{"formula": "single Ru adatom on the Cu(100) surface whose outermost layer is one-quarter Mo", "xc": "RPBE", "remark": "not checked against measurements; the added element's arrangement is assumed", "surface exchange barrier [eV]": 0.737}